First-principles data

Within r2SCAN, vanadium on the Ti site in antiferrodistortive SrTiO$_3$ (charge +1) (remark: such values missed their lab check) is found to have an initial-state ΔBE(O 1s) vs. defect-free crystal (single atom at r = 4.4 Å from defect center) of 0.08 eV.

Nb on Hf's site next to Sn on Hf's site in monoclinic HfO2 in P21/c (charge +1) was studied in r2SCAN (remark: such values missed their lab check), where its initial-state ΔBE(O 1s) vs. defect-free crystal (single atom at r = 1.1 Å from defect center) equals 0.69 eV, its initial-state ΔBE(O 1s) vs. defect-free crystal (single atom at r = 1.5 Å from defect center) equals 0.33 eV, its initial-state ΔBE(O 1s) vs. defect-free crystal (single atom at r = 2.5 Å from defect center) equals 0.89 eV, its initial-state ΔBE(O 1s) vs. defect-free crystal (single atom at r = 2.6 Å from defect center) equals 0.47 eV, its O 1s binding energy shift from the defect-free crystal in the initial-state approximation, for one atom 2.8 Å from the defect centre (lower value of 2 site types at this distance) equals 0.18 eV and its initial-state O 1s core-level binding energy shift relative to the pristine crystal for an atom 2.8 Å from the defect center (higher value of 2 inequivalent site types at that distance) equals 0.30 eV.

Li on Be's site in wurtzite BeO in P63mc (charge -1) was studied in r2SCAN (remark: such values missed their lab check), where its oxygen 1s initial-state chemical shift in binding energy, referenced to the perfect lattice and averaged over the 3 atoms in the lower-valued of 2 distinct sets lying 1.8 Å from the centre of the defect equals -1.58 eV, its initial-state O 1s core-level binding energy shift relative to the pristine crystal for an atom 1.8 Å from the defect center (higher value of 2 inequivalent site types at that distance) equals -1.51 eV and its initial-state ΔBE(O 1s) vs. defect-free crystal (single atom at r = 2.7 Å from defect center) equals -0.62 eV.

An O vacancy defect complexed with Mg on the Sc site in bixbyite Sc$_2$O$_3$ (charge -1, on the Sc site with 6 O at 2.12 Å) was studied in r2SCAN (remark: such values missed their lab check), where its initial-state O 1s BE shift vs. the perfect crystal (avg. of 2 atoms, 2.2 Å from defect center) equals -0.45 eV, its initial-state O 1s BE shift vs. the perfect crystal (avg. of 2 atoms, 2.5 Å from defect center) equals -0.53 eV, its O 1s binding energy shift from the defect-free crystal in the initial-state approximation, for one atom 3.2 Å from the defect centre (lower value of 2 site types at this distance) equals -0.53 eV, its initial-state O 1s core-level binding energy shift relative to the pristine crystal for an atom 3.2 Å from the defect center (higher value of 2 inequivalent site types at that distance) equals -0.15 eV, its initial-state ΔBE(O 1s) vs. defect-free crystal (single atom at r = 3.3 Å from defect center) equals -0.20 eV and its initial-state ΔBE(O 1s) vs. defect-free crystal (single atom at r = 3.4 Å from defect center) equals -0.20 eV.

Within r2SCAN, N on the O site complexed with Ge on the La site in hexagonal La$_2$O$_3$ in #164 (charge 0, on the O site with 4 La at 2.37 to 2.45 Å) (remark: such values missed their lab check) is found to have an initial-state ΔBE(O 1s) vs. defect-free crystal (single atom at r = 2.2 Å from defect center) of 0.61 eV, an initial-state O 1s BE shift vs. the perfect crystal (avg. of 2 atoms, 2.4 Å from defect center) of 0.71 eV, an initial-state O 1s BE shift vs. the perfect crystal (avg. of 2 atoms, 3.3 Å from defect center) of -0.35 eV, an initial-state O 1s BE shift vs. the perfect crystal (avg. of 2 atoms, 3.6 Å from defect center) of 0.05 eV, an initial-state ΔBE(O 1s) vs. defect-free crystal (single atom at r = 4.1 Å from defect center) of 0.01 eV and an initial-state ΔBE(O 1s) vs. defect-free crystal (single atom at r = 4.3 Å from defect center) of -0.35 eV.

Si on Al's site next to a vacancy of Al in rhombohedral LaAlO3 in R-3c (charge -2) was studied in r2SCAN (remark: such values missed their lab check), where its initial-state ΔBE(O 1s) vs. defect-free crystal (single atom at r = 4.0 Å from defect center) equals -0.90 eV.

Pt on the Hf site in ordered Hf$_{0.5}$Zr$_{0.5}$O$_2$ in #7 (polar orthorhombic phase, Hf and Zr in alternate (001) planes, charge -4) was studied in r2SCAN (remark: such values missed their lab check), where its initial-state ΔBE(O 1s) vs. defect-free crystal (single atom at r = 3.1 Å from defect center) equals -1.01 eV, its initial-state ΔBE(O 1s) vs. defect-free crystal (single atom at r = 3.2 Å from defect center) equals -0.49 eV, its initial-state ΔBE(O 1s) vs. defect-free crystal (single atom at r = 3.5 Å from defect center) equals -0.51 eV, its initial-state ΔBE(O 1s) vs. defect-free crystal (single atom at r = 3.6 Å from defect center) equals -0.53 eV and its initial-state ΔBE(O 1s) vs. defect-free crystal (single atom at r = 3.7 Å from defect center) equals -0.73 eV.

Y on Al's site next to interstitial H in α-Al2O3 in R-3c (charge -1) was studied in r2SCAN (remark: such values missed their lab check), where its initial-state O 1s BE shift vs. the perfect crystal (avg. of 3 atoms, 2.0 Å from defect center) equals -0.81 eV, its initial-state O 1s BE shift vs. the perfect crystal (avg. of 3 atoms, 2.7 Å from defect center) equals -0.62 eV and its initial-state O 1s BE shift vs. the perfect crystal (avg. of 3 atoms, 3.0 Å from defect center) equals -0.63 eV.